Task: estimate the r2SCAN meta-GGA result for NdPtGe (I41md, tetragonal).
Answer: average volume per atom 22.2 Å3/atom

Task: estimate the r²SCAN+rVV10 result for Li2MgH4 (Cmmm, orthorhombic).
Answer: magnetization M 0.00 μ_B/atom

Task: estimate the r²SCAN+rVV10 result for the (10-10) facet of NiAs-type scandium monotelluride.
Answer: WF 3.77 eV

Q: What does r²SCAN+rVV10 give for P2TeSe2 (C2/m, monoclinic)?
A: The average volume per atom is 24.7 Å3/atom.